Compound  System  Theory  Remark  C_Q(⁷¹Ga) [MHz]  Quadrupolar asymmetry parameter ηQ
low-density a-InGaZnO₄ model with ρ = 4.75 g·cm⁻³  Ga atom (bonded to 4 O; 3.39 Å from the defect) at an O vacancy (charge +2; the missing O was bonded to 1 In and 2 Zn; nearest metals In at 2.3 Å, Zn at 2.5 Å, Zn at 2.8 Å, Ga at 3.2 Å and Ga at 3.4 Å)  DFT (r2SCAN)  such values missed their lab check; a learned potential made the glass  24.7  0.71